tetragonal YRh2Zn2(100) surface [P4/mbm], 18.0 Å thick layer by PET-MAD-S 1.6 (machine-learned potential) → E_surf 1.8 J m-2
monoclinic Ba2AgCu(010) surface [P2_1/m], 6.9 Å thick layer by r²SCAN → E_surf 0.5 J m-2
orthorhombic trinickel phosphide(001) surface [Cmcm], 9.9 Å thick layer by PET-OMat-S (machine-learned potential) → E_surf 1.9 J m-2
trigonal Rb2LiIrH6(11-20) surface [P-3m1], 11.8 Å thick layer by revTPSS (remark: doubtful: it includes the strain energy of another functional's geometry) → E_surf 0.3 J m-2
MoCoNi [P3m1], (11-20) surface, 3.9 Å film by MACE-MPA-0 (machine-learned potential) → E_surf 2.2 J m-2
tetragonal Si7C(100) surface [I-42m], 7.8 Å thick layer by HISS (remark: doubtful: it includes the strain energy of another functional's geometry) → E_surf 2.1 J m-2
orthorhombic BaSnBi2(001) surface [Cmcm], 9.0 Å thick layer by HSE (remark: doubtful: it includes the strain energy of another functional's geometry) → E_surf 0.3 J m-2
rhombohedral Ir2Pd3(10-11) surface [R-3m], 4.7 Å thick layer by HSE (remark: doubtful: it includes the strain energy of another functional's geometry) → E_surf 2.0 J m-2
tetragonal ZnAl3(110) surface [P4/mmm], 8.0 Å thick layer by HSE (remark: doubtful: it includes the strain energy of another functional's geometry) → E_surf 1.0 J m-2
VPt4 [I4/m], (110) surface, 4.3 Å film by r2SCAN+SOC (remark: doubtful: it includes the strain energy of another functional's geometry) → E_surf 2.4 J m-2
tetragonal RhCo(100) surface [I4_1/amd], 7.2 Å thick layer by GGA-PBEsol → E_surf 2.8 J m-2
cubic NbVMo2(110) surface [Fm-3m], 4.4 Å thick layer by HISS+SOC (remark: doubtful: it includes the strain energy of another functional's geometry) → E_surf 3.0 J m-2